compound, symmetry, system, theory, remark, result
cesium tetrabromomanganate(II) (Cs₂MnBr₄), I4/mmm, -, DFT-LDA, not the ground state; doubtful: it includes the strain energy of another functional's geometry, formation energy -1.5 eV per atom
Sc₄AsTeSe₃, P1, Cm order, DFT (r2SCAN), -, density of states within about 0.4 eV of the Fermi level 0.352 states/eV per atom